| Crystal | Symmetry | System | Functional | E_form [eV] |
|---|---|---|---|---|
| Cu2AlGaO4 | P-3m1 | neutral Ga-on-Al antisite, 32-atom cell, from the pure elements | MACE-MPA-0+D3(BJ) (machine-learned potential) | 3.1 |